First-principles data

Ba3Cl2H4Li2O (#139)
functional: r2SCAN meta-GGA
shear modulus of elasticity: 25 GPa
Young's modulus: 62 GPa

O7Ta2Zr (#15)
functional: r2SCAN meta-GGA
shear modulus of elasticity: 78 GPa
Young's modulus: 200 GPa

GdHg30LiS24Se8 (#1)
functional: r2SCAN+rVV10
enthalpy of formation: -0.30 eV atom⁻¹

Al2W3O12 (Pbcn)
functional: HSE06 hybrid DFT
theoretical minimum direct band gap: 6.18 eV
theoretical electronic band gap E_g with SOC included: 6.09 eV

orthorhombic bismuth metasilicate (#36)
functional: r2SCAN meta-GGA
magnetic moment: 0.00 Bohr magnetons per atom

GeMgNaSe3 (#12)
functional: derived from HSE06, and from the study of doping limits (r2SCAN+rVV10, against HSE06's band edges)
energy difference between the n-type and p-type doping limits: 0.53 eV

CuLiLu2Se4 (#10)
functional: r2SCAN+rVV10
ρ_calc: 6.95 g/cm^3
cohesive energy (E_coh): 4.83 eV atom⁻¹

Pt2SbSc2Sn(112) slab (#115)
functional: r2SCAN meta-GGA
E_surf: 1.40 J/m²

HgInP2 (P-4m2)
functional: r2SCAN+rVV10
enthalpy of formation: 0.07 eV atom⁻¹

GeMo2O6 (#136)
functional: r2SCAN meta-GGA
enthalpy of formation: -1.98 eV atom⁻¹

MgO5Zn4 (#4)
functional: HSE06 hybrid DFT
theoretical energy band gap: 3.08 eV
experimental value: Zn0.8Mg0.2O (alloy, wurtzite, P63mc): optical gap = 3.75 eV (film, 300 K, nominal composition, Mg fraction 0.1725 by EDX, Tauc plot of absorption)

Cd2IPSe2Zn2 (#7), lithium substitutional on zinc (Li_Zn)
functional: the study of a defect (r2SCAN+rVV10, against HSE06's band edges, with one trapped carrier's self-interaction removed)
dopant formation energy at mid-gap: 1.16 eV

O48Pb16PdTi12Zr3 (#99)
functional: r2SCANh
enthalpy of formation: -2.46 eV atom⁻¹

Al2Se5Zn2 (#4), arsenic substitutional on selenium (As_Se)
functional: r2SCAN, against HSE06's band edges
depth of the donor charge transition level from the CBM: 3.05 eV
acceptor ionisation energy (E_A − E_V): 1.44 eV
depth ΔE of the deepest defect level from the closer of E_c and E_v: 1.44 eV
E_peak of the acceptor emission: 1.12 eV
classical barrier for nonradiative carrier capture: 0.50 eV

GaIrLaPt5Th (#8)
functional: r2SCAN meta-GGA
ρ_calc: 15.73 g/cm^3
signed distance to the hull of all other phases (positive above): 46 meV atom⁻¹
cohesive energy (E_coh): 6.35 eV atom⁻¹
density of states at the Fermi level: 0.43 per eV per atom

Mg3O12PbTi4 (#148)
functional: G0W0 with spin-orbit coupling
theoretical energy band gap: 4.73 eV